Calculated properties

formula; system; method; remark; result
baddeleyite (ZrO2); As_Zr, most stable geometry for each charge state; DD-r²SCAN; not checked against measurements; "transition level (+1/-1) above Ev 2.79 eV; rate of change with pressure of ET − EV for the (+1/-1) level 38 meV/GPa; pressure coefficient of the (+1/-1) transition level relative to the conduction band, as depth below the CBM -36 meV/GPa"
the reaction C2H5* → C2H4* + H* on Ni/Si-terminated NiSi(010) (axes b < a < c); -; harmonic transition-state theory on rev-vdW-DF2; this method missed its lab check on barriers; "200 °C forward rate constant, log10(k/s⁻¹) -0.1; 300 °C forward rate constant, log10(k/s⁻¹) 2.1; 400 °C forward rate constant, log10(k/s⁻¹) 3.6; log10(k_rev/s⁻¹) at 300 °C, per site at unit coverages -1.3"
wurtzite GaN; Si_N, total spin moment of 1 μB in the +2 charge state and 2 μB in the +1 charge state, with a metastable structure in the +1 charge state; DD-r²SCAN; "it has rearranged away from the named sites; one charge is never the lowest (negative U); the same atoms are lower as another defect; such values missed their lab check"; "vertical photoluminescence energy for electron capture at charge +2 0.29 eV; vertical photoionisation energy for electron release from charge state +1 1.83 eV; vertical emission energy for recombination of a valence band hole with the defect in charge state +1 1.86 eV; vertical valence-band-to-defect transition energy, initial charge +2 3.40 eV"
splitting of chemisorbed CHCHCH into adsorbed CHCHC and a hydrogen adatom on Al-terminated RuAl(100); -; harmonic transition-state theory on RPBE//rev-vdW-DF2; -; "200 °C forward rate constant, log10(k/s⁻¹) -3.7; 300 °C forward rate constant, log10(k/s⁻¹) -0.8; 400 °C forward rate constant, log10(k/s⁻¹) 1.3; log10(k_rev/s⁻¹) at 300 °C, per site at unit coverages 5.6"